Simulation summary

PBEsol at r2SCAN's lattice gives N on O's site in bixbyite In2O3 (Ia-3) (charge +2, C1 symmetry) a bond length N-O (at the defect) of 1.396 Å.
ωB97M-V//ωB97X-D3(BJ) gives dissociative electron attachment to gas-phase CrO2F yielding CrOF⁻ + O (remark: not checked against measurements; unsure, as CCSD(T) disagrees; the double hybrid and the other functionals disagree) a thermochemical threshold energy at 0 K of 2.65 eV.
RPBE//rev-vdW-DF2 predicts that the reaction CuO(dmap)* → Cu(dmap)* + O* on Cu(111) (dmap: 1-dimethylamino-2-propoxide) (remark: the saddle has no imaginary mode on a rigid slab) has an activation barrier from the adsorbed reactant of 0.16 eV.
RPBE + dilute-defect thermodynamics gives off-center Zr on Si's site in ZrSi2 (Cmcm) (the 4c Si site whose nearest neighbor is Si at 2.39 Å) (remark: not checked against measurements) an effective formation energy at low temperature (stoichiometric crystal) of 3.68 eV.